Computed values

GaAl3As4 (space group P-43m) / PET-OMAD-S (machine-learned potential) (remark: without LO-TO splitting) / maximum zone-center phonon frequency (no LO-TO splitting): 362 cm^-1